Calculated properties

Q: What does DFT-LDA give for PtSeTe in P3m1?
A: The volume is 21.4 Å³ per atom.